r²SCAN+rVV10 gives H2 adsorbed on a full inhibitor layer of hexamethyldisilazane (bound by SiMe3(NHSiMe3) + H* → SiC3H9* + SiC3H11N; 2.8 per nm²) on a-SiO2 with a surface OH coverage of 4.1 per nm² (1.45 nm² cell) (remark: one patch of a glass that a learned potential made; the slab has a lower form) a dipole moment change per cell upon adsorption (positive end outward = positive) of 0.00 e Å, a ZPE correction to E_ads of 0.02 eV and an adsorption entropy ΔS_ads at 250 °C and 1 bar, harmonic approximation of -43 J/(mol K).